Computed values

HgZnSi2As4 (I-4), gap: own, wavelength: 1064, thickness: 500; r2SCAN with independent particles and HSEsol's gap, at 1064 nm; refractive index n at 1064 nm (below the direct band gap) 3.61; birefringence at 1064 nm (if below the direct band gap) 0.012